According to HSE06, brenkite (Ca2(CO3)F2) has a calculated Eg^dir of 7.42 eV and a calculated band gap in the presence of spin-orbit coupling of 7.39 eV.
At the r2SCAN level, CaMg8Al4 (I4/mmm) shows an unsigned quadrupole coupling constant (QCC) of Al of 2.24 MHz and a highest Al NQR frequency of 0.614 MHz.
According to r2SCAN, zirconium manganese aluminum boride (Zr2Mn5AlB2) (P4/mbm) has a DOS at EF of 0.53 per eV per atom.
At the r²SCAN+rVV10 level, CsK(SH)2 (Pm) shows a hole effective mass along the b axis of 1.2 m₀, a hole mass 4° off the a-axis of 1.4 m₀ and a hole effective mass at 4° from the c* axis of 4.4 m₀.
At the r2SCAN level, Y4PS2 (C2/m) shows a first-neighbor distance r(Y–P) of 2.72 angstrom and a first-neighbor distance r(Y–S) of 2.73 angstrom.
At the r²SCAN + spin-orbit coupling level, AuHI (Fmmm) shows a r2SCAN Eg w/ SOC of 1.71 eV.
At the r2SCAN level, the Tb-Os-Ga compound TbOsGa3 (Pm-3m) (remark: 4f levels left out) shows a calculated bandgap energy of 0.00 eV.
At the r2SCAN level, the Ni-Pd-In compound NiPd4In5 (P4/mmm) shows an unscreened free-carrier plasma energy ħω_p of 7.40 eV, an unscreened plasma energy (minimum over polarisation directions) of 7.02 eV, a lowest plasmon energy of 11.68 eV, a −Re(ε)/Im(ε) at a wavelength of 633 nm of 0.23, a solar energy absorption of an opaque layer of 33 % and a luminous transmittance T_lum for a 10 nm thin film of 40 %.
According to r2SCAN, strontium silver gold silicide (Sr2AgAu6Si) (C2/m) has a lightness in the CIE L*a*b* color space of 81, a colour parameter a* of 2, a b* value of 2 and a metric chroma C*ab of 3.
According to r²SCAN + spin-orbit coupling, C20H16ClNO (P-1) has a spin splitting ΔEVB of 0.00 meV, a linear-in-k valence-band spin-splitting parameter of 0.00 eV Å, a conduction band spin-splitting energy of 0.00 meV and a CB spin-splitting coefficient α of 0.00 eV Å.
At the r2SCAN level, ZnGeAsP (R3m) shows a Vzz at the Zn nucleus of 8.81 ×10²¹ V/m², a η of the EFG at Zn of 0.00, an unsigned quadrupole coupling constant (QCC) of Zn of 26.0 MHz, a highest Zn NQR frequency of 7.80 MHz, a Vzz at the Ge nucleus of -8.31 ×10²¹ V/m² and a η of the EFG at Ge of 0.00.
According to r2SCAN, thallium nickel plutonium sulfide (TlNiPuS3) (Cmcm) has a heat of formation of -1.18 eV/atom.